First-principles data

We ran SevenNet-0 (machine-learned potential) on RbHgCO3F (space group P-6m2, no. 187) and found that its second-order elastic constant C44 is 13.20 GPa, its Poisson's ratio from the Hill-averaged bulk and shear moduli is 0.364, its polycrystalline longitudinal elastic wave velocity v_l is 3.560 km s⁻¹, its v_t (polycrystal) is 1.645 km s⁻¹ and its elastic Debye temperature θ_D is 219.4 K. We ran EAM (force field) on NiCo6Ag (space group P4/mmm, no. 123) and found that its second-order elastic constant C44 is 87.45 GPa, its Poisson's ratio from the Hill-averaged bulk and shear moduli is 0.347, its polycrystalline longitudinal elastic wave velocity v_l is 5.107 km s⁻¹, its v_t (polycrystal) is 2.473 km s⁻¹ and its elastic Debye temperature θ_D is 361.5 K. When Cr2Ir3Zn (space group P4/mmm, no. 123) is calculated with MACE-MPA-0 (machine-learned potential), the second-order elastic constant C44 is 131.8 GPa, the Poisson's ratio from the Hill-averaged bulk and shear moduli is 0.278, the polycrystalline longitudinal elastic wave velocity v_l is 5.307 km s⁻¹, the v_t (polycrystal) is 2.944 km s⁻¹ and the elastic Debye temperature θ_D is 409.6 K. We ran MACE-MPA-0 (machine-learned potential) on NiAg7 (space group I4/mmm, no. 139) and found that its second-order elastic constant C44 is 45.79 GPa, its Poisson's ratio from the Hill-averaged bulk and shear moduli is 0.351, its polycrystalline longitudinal elastic wave velocity v_l is 3.617 km s⁻¹, its v_t (polycrystal) is 1.733 km s⁻¹ and its elastic Debye temperature θ_D is 225.1 K. We ran PET-OMat-S (machine-learned potential) on MgAlAsSe (space group R3m, no. 160) and found that its second-order elastic constant C44 is 19.30 GPa, its Poisson's ratio from the Hill-averaged bulk and shear moduli is 0.297, its polycrystalline longitudinal elastic wave velocity v_l is 5.090 km s⁻¹, its v_t (polycrystal) is 2.735 km s⁻¹ and its elastic Debye temperature θ_D is 310.2 K. We ran MACE-MPA-0 (machine-learned potential) on Cs3OsS4 (space group I4/mmm, no. 139) (remark: doubtful: it relaxed to a cell whose proportions differ from the given one's by over 8%) and found that its second-order elastic constant C44 is 2.47 GPa and its Poisson's ratio from the Hill-averaged bulk and shear moduli is 0.360. We ran DFT-r2SCAN on RbBrF2 (space group R-3m, no. 166) and found that its second-order elastic constant C44 is -1.41 GPa. We ran SevenNet-l3i5 (machine-learned potential) on P4Te3 (space group R-3m, no. 166) (remark: doubtful: it relaxed to a cell whose proportions differ from the given one's by over 8%) and found that its second-order elastic constant C44 is 11.10 GPa, its Poisson's ratio from the Hill-averaged bulk and shear moduli is 0.369, its polycrystalline longitudinal elastic wave velocity v_l is 2.861 km s⁻¹, its v_t (polycrystal) is 1.303 km s⁻¹ and its elastic Debye temperature θ_D is 149.3 K. We ran Stillinger-Weber (force field) on ordered Hg0.25Zn0.75Se0.75Te0.25 (space group P3m1, no. 156) and found that its second-order elastic constant C44 is 20.63 GPa, its Poisson's ratio from the Hill-averaged bulk and shear moduli is 0.336, its polycrystalline longitudinal elastic wave velocity v_l is 3.982 km s⁻¹, its v_t (polycrystal) is 1.980 km s⁻¹ and its elastic Debye temperature θ_D is 225.8 K. When Sn5S2Te3 (space group R-3m) is calculated with PET-OMAD-S (machine-learned potential), the second-order elastic constant C44 is 42.93 GPa, the Poisson's ratio from the Hill-averaged bulk and shear moduli is 0.312, the polycrystalline longitudinal elastic wave velocity v_l is 3.549 km s⁻¹, the v_t (polycrystal) is 1.855 km s⁻¹ and the elastic Debye temperature θ_D is 203.9 K. We ran PET-OMAD-S (machine-learned potential) on SrAuSn2Ge (space group I4mm) and found that its second-order elastic constant C44 is 14.21 GPa, its Poisson's ratio from the Hill-averaged bulk and shear moduli is 0.399, its polycrystalline longitudinal elastic wave velocity v_l is 3.067 km s⁻¹, its v_t (polycrystal) is 1.257 km s⁻¹ and its elastic Debye temperature θ_D is 144.9 K. We ran PET-OMat-S (machine-learned potential) on Hf8NiAg3 (space group P4/mmm, no. 123) and found that its second-order elastic constant C44 is 62.12 GPa, its Poisson's ratio from the Hill-averaged bulk and shear moduli is 0.308, its polycrystalline longitudinal elastic wave velocity v_l is 3.799 km s⁻¹, its v_t (polycrystal) is 2.001 km s⁻¹ and its elastic Debye temperature θ_D is 245.2 K. We ran MACE-MPA-0 (machine-learned potential) on Cr3Se4 (space group R-3, no. 148) and found that its second-order elastic constant C44 is 23.32 GPa, its Poisson's ratio from the Hill-averaged bulk and shear moduli is 0.183, its polycrystalline longitudinal elastic wave velocity v_l is 2.848 km s⁻¹, its v_t (polycrystal) is 1.774 km s⁻¹ and its elastic Debye temperature θ_D is 212.6 K. We ran PET-MAD-S 1.6 (machine-learned potential) on In3AuSb4 (space group P4/mmm, no. 123) and found that its second-order elastic constant C44 is 8.40 GPa, its Poisson's ratio from the Hill-averaged bulk and shear moduli is 0.337, its polycrystalline longitudinal elastic wave velocity v_l is 3.120 km s⁻¹, its v_t (polycrystal) is 1.549 km s⁻¹ and its elastic Debye temperature θ_D is 172.7 K. When Pb2B2SiO7 (space group P-421m, no. 113) is calculated with SevenNet-0 (machine-learned potential), the second-order elastic constant C44 is 45.64 GPa, the Poisson's ratio from the Hill-averaged bulk and shear moduli is 0.307, the polycrystalline longitudinal elastic wave velocity v_l is 5.575 km s⁻¹, the v_t (polycrystal) is 2.944 km s⁻¹ and the elastic Debye temperature θ_D is 429.2 K. When MgSc2Rh (space group P4/mmm, no. 123) is calculated with PET-OMat-S (machine-learned potential), the second-order elastic constant C44 is 49.46 GPa, the Poisson's ratio from the Hill-averaged bulk and shear moduli is 0.293, the polycrystalline longitudinal elastic wave velocity v_l is 5.007 km s⁻¹, the v_t (polycrystal) is 2.710 km s⁻¹ and the elastic Debye temperature θ_D is 330.4 K. We ran PET-OMat-S (machine-learned potential) on Co4ZnGaN2 (space group P-6m2, no. 187) and found that its second-order elastic constant C44 is 71.89 GPa, its Poisson's ratio from the Hill-averaged bulk and shear moduli is 0.340, its polycrystalline longitudinal elastic wave velocity v_l is 5.870 km s⁻¹, its v_t (polycrystal) is 2.892 km s⁻¹ and its elastic Debye temperature θ_D is 442.9 K. We ran MACE-MPA-0 (machine-learned potential) on Sn6C5Si5 (space group P3m1, no. 156) and found that its second-order elastic constant C44 is 32.16 GPa, its Poisson's ratio from the Hill-averaged bulk and shear moduli is 0.350, its Vickers hardness predicted by an empirical model is 4.799 GPa, its polycrystalline longitudinal elastic wave velocity v_l is 5.207 km s⁻¹, its v_t (polycrystal) is 2.502 km s⁻¹ and its elastic Debye temperature θ_D is 315.8 K. We ran MACE-MPA-0 (machine-learned potential) on AuHg2GaTe4 (space group I-4, no. 82) and found that its second-order elastic constant C44 is 19.10 GPa, its Poisson's ratio from the Hill-averaged bulk and shear moduli is 0.345, its polycrystalline longitudinal elastic wave velocity v_l is 2.777 km s⁻¹, its v_t (polycrystal) is 1.352 km s⁻¹ and its elastic Debye temperature θ_D is 139.2 K. When Ru5CuGa4 (space group P4/mmm, no. 123) is calculated with PET-OMat-S (machine-learned potential), the second-order elastic constant C44 is 105.8 GPa, the Poisson's ratio from the Hill-averaged bulk and shear moduli is 0.319, the polycrystalline longitudinal elastic wave velocity v_l is 5.438 km s⁻¹, the v_t (polycrystal) is 2.806 km s⁻¹ and the elastic Debye temperature θ_D is 390.5 K. When Pd6In2SnSb (space group P-6m2, no. 187) is calculated with PET-OMat-S (machine-learned potential), the second-order elastic constant C44 is 20.75 GPa, the Poisson's ratio from the Hill-averaged bulk and shear moduli is 0.414, the polycrystalline longitudinal elastic wave velocity v_l is 3.811 km s⁻¹, the v_t (polycrystal) is 1.460 km s⁻¹ and the elastic Debye temperature θ_D is 183.4 K. We ran SevenNet-0 (machine-learned potential) on Sr2Pd4ZnGe3 (space group P-4m2, no. 115) and found that its second-order elastic constant C44 is 17.85 GPa, its Poisson's ratio from the Hill-averaged bulk and shear moduli is 0.420, its polycrystalline longitudinal elastic wave velocity v_l is 3.746 km s⁻¹, its v_t (polycrystal) is 1.393 km s⁻¹ and its elastic Debye temperature θ_D is 172.7 K. We ran Stillinger-Weber (force field) on ordered Cd0.4Hg0.4Zn0.2Se (space group I-4m2, no. 119) and found that its second-order elastic constant C44 is 27.76 GPa, its Poisson's ratio from the Hill-averaged bulk and shear moduli is 0.303, its polycrystalline longitudinal elastic wave velocity v_l is 3.622 km s⁻¹, its v_t (polycrystal) is 1.925 km s⁻¹ and its elastic Debye temperature θ_D is 214.0 K. When SrRu2O6 (space group P-31m, no. 162) is calculated with DFT-PBEsol, the second-order elastic constant C44 is 38.42 GPa, the Poisson's ratio from the Hill-averaged bulk and shear moduli is 0.331, the polycrystalline longitudinal elastic wave velocity v_l is 5.364 km s⁻¹, the v_t (polycrystal) is 2.698 km s⁻¹ and the elastic Debye temperature θ_D is 378.6 K.